Computed values

crystal	symmetry	theory	remark	mean distance from the Sb site to its 6 nearest neighbours [Å]
TaNbSb2	Pc	PBEsol	-	2.781
Ge4Sb2BrI	Cm, monoclinic	PBEsol	-	2.859
MoCrSb4	P2/m, monoclinic	PBEsol	-	2.913
Mg4Sb2BrCl	P2/m, monoclinic	PBE	doubtful: the cells may differ in a second way, such as a distortion that only some of them made, so their differences needn't come from the stated change	2.872